DFT results

Q: What does r²SCAN+U give for Sr2GdCu2GaO7 (Ima2)?
A: The average Bader volume of Sr is 16.4 Å3, the average Bader volume of Gd is 13.6 Å3, the average Bader volume of Cu is 9.8 Å3, the average Bader volume of Ga is 9.6 Å3 and the average Bader volume of O is 13.5 Å3.

Q: What does DFT-r2SCAN give for Ir2MgRhSn2Y3 (Amm2)?
A: The average Bader volume of Y is 15.3 Å3, the average Bader volume of Mg is 7.1 Å3, the average Bader volume of Rh is 26.8 Å3, the average Bader volume of Ir is 31.8 Å3 and the average Bader volume of Sn is 22.7 Å3.

Task: estimate the r²SCAN+rVV10 result for Sr5Ga2Bi6 (Pbam).
Answer: average Bader volume of Sr 21.3 Å3, average Bader volume of Ga 23.9 Å3 and average Bader volume of Bi 48.7 Å3

Task: estimate the DFT-r2SCAN result for the rubidium thallium gallium fluoride Rb2TlGaF6 (Fm-3m).
Answer: average Bader volume of Rb 27.5 Å3, average Bader volume of Tl 26.2 Å3, average Bader volume of Ga 6.4 Å3 and average Bader volume of F 15.9 Å3